| Crystal | Symmetry | Case | Method | Result |
|---|---|---|---|---|
| La3In3Al | C2/m | - | r2SCAN meta-GGA | bulk modulus 54 GPa |
| Ba2RhCu | P63/mmc | - | r2SCAN+rVV10 | electric field gradient Vzz at Cu 5.65 ×10²¹ V/m²; copper electric field gradient (EFG) asymmetry parameter 0.00; magnitude of e²qQ/h at the Cu site 30.0 MHz; highest Cu NQR frequency 15.0 MHz |
| C22H34N2Ni2O20 | P-1 | - | r2SCAN+rVV10 | C44 21.3 GPa; C55 10.5 GPa; C66 6.8 GPa; C14 -1.7 GPa; C15 2.7 GPa; C16 0.9 GPa |
| CsCrSnCl6 | P312 | - | r2SCAN+U+rVV10 | average spin moment per Cr atom including induced moments 3 μ_B |
| Ac2PtO4 | Cmce | - | r2SCAN meta-GGA | occupation n_2p per O atom 4.7; normalized first moment of the occupied O 2p projected density of states about the VBM -2.51 eV |
| Sc3CoRu2Sn3 | P-62m | 119Sn Mössbauer spectrum | r2SCAN meta-GGA | Sn Mössbauer shift δ (w.r.t. CaSnO3 or SnO2) 1.67 mm/s; QS(Sn) -1.07 mm/s; electric field gradient Vzz at Sn 12.8 ×10²¹ V/m²; tin electric field gradient (EFG) asymmetry parameter 0.16 |
| Sr2Cu3AgGa4 | P-4m2 | - | r2SCAN meta-GGA | reflectance at 450 nm 66 %; reflectance at 550 nm 73 %; reflectance at 633 nm 77 %; reflectance at 650 nm 77 % |
| Ba2Ti2F11 | P3221 | - | r2SCAN+U | E_hull 61 meV atom⁻¹; calculated density 4.36 g/cm³ |
| SrMg3Ga2 | C2/m | - | r2SCAN meta-GGA | imaginary dielectric function ε2 (interband only) at 3 eV 13; imaginary dielectric function ε2 (interband only) at 5 eV 2.9 |
| C21H13BF2N2S | P-1 | - | r2SCAN+rVV10 | electric field gradient Vzz at B -0.25 ×10²¹ V/m²; boron electric field gradient (EFG) asymmetry parameter 0.87; magnitude of e²qQ/h at the B site 0.249 MHz; highest B NQR frequency 0.139 MHz; electric field gradient Vzz at S 18.7 ×10²¹ V/m²; sulfur electric field gradient (EFG) asymmetry parameter 0.99 |
| KLiMgS2 | C2/m | - | r2SCAN meta-GGA | electron effective mass me* along the b direction 0.36 m₀; electron effective mass in a direction tilted 12 degrees from the c axis 0.38 m₀; me* (12° from a*) 0.49 m₀ |
| ordered Ta1.5Nb1.5W | Pmmm | - | r2SCAN meta-GGA | C11 282 GPa; C12 201 GPa; C13 174 GPa; C22 287 GPa; C23 164 GPa; C33 309 GPa |
| CsC4O2N2H3S | C2/m | - | r2SCAN shifted to the HSE06 gap | energy at which direct absorption first reaches 1 per micrometre 4.17 eV; calculated absorption threshold measured from the band-gap energy 0.04 eV; energy at which direct absorption first reaches 10 per micrometre 4.21 eV; optical absorption coefficient for vertical transitions at a wavelength of 589 nm 0.00 per μm; ideal PCE at 0.5 μm absorber thickness (direct transitions only) 0.0 % |
| La2Pd2Ga | P4/mbm | - | r2SCAN meta-GGA | imaginary dielectric function ε2 (interband only) at 3 eV 11; imaginary dielectric function ε2 (interband only) at 5 eV 7.1 |
| BaNiGe | C2/m | - | r2SCAN meta-GGA | imaginary dielectric function ε2 (interband only) at 0.5 eV 41; imaginary dielectric function ε2 (interband only) at 0.75 eV 28; imaginary dielectric function ε2 (interband only) at 1 eV 22; imaginary dielectric function ε2 (interband only) at 1.25 eV 13; imaginary dielectric function ε2 (interband only) at 1.5 eV 12; imaginary dielectric function ε2 (interband only) at 2 eV 10 |
| KCuC2 | P42/mmc | - | HSE06 hybrid DFT | calculated minimum direct band gap 3.09 eV; calculated SOC-corrected band gap 3.06 eV |